Crystal  Symmetry  Functional  Remark  Formation energy [eV per atom]
trigonal Al2WO6  P-31m  hybrid DFT (HSE06)  -  -2.66
WMo2Ge6  Immm  DFT (LDA)  doubtful: it includes the strain energy of another functional's geometry  -0.16
orthorhombic CuPdBiSe3  P212121  r2SCAN+D3(BJ)-ATM+SOC  doubtful: it includes the strain energy of another functional's geometry  -0.32
trigonal SnPt3S8  P-3m1  PET-MAD-S 1.6+D3(BJ) (machine-learned potential)  -  -0.56
tetragonal Hg5Se2Te3  I-4m2  DFT (r2SCAN)  -  -0.20
trigonal Ge2Bi2Se5  P-3m1  DFT (LDA)  doubtful: it includes the strain energy of another functional's geometry  -0.29
orthorhombic Pt6AuCu5  Immm  GAM  doubtful: it includes the strain energy of another functional's geometry  -0.05
monoclinic Au2Rh2Ge2Se7S  Cm  DFT (r2SCAN)  -  -0.34
TiMo3  Cmmm  r2SCAN+SOC  -  -0.06
tetragonal Zr5VRu4  P4/mmm  SevenNet-0 (machine-learned potential)  not the ground state  -0.48
heterogenite (HCoO2)  R-3m  r2SCAN+rVV10  -  -1.29
tetragonal Hf4AlP  P4/mcc  PET-OMAD-S (machine-learned potential)  -  -0.68
trigonal InGaNAs  P3m1  DFT (r2SCAN)  -  -0.23
Cu4CoSnSiS7  P1  DFT (LDA)  not the ground state; doubtful: it includes the strain energy of another functional's geometry  -0.46
α-VIr  Cmmm  DFT (r2SCAN)  -  -0.60
TiMo2NbTe3Se5  Pm  mBEEF  doubtful: it includes the strain energy of another functional's geometry  -0.58